Simulation summary

Formula, Space group, Theory, Calculated bandgap [eV]
FIrS, "P3m1, No. 156", HSE06, 2.23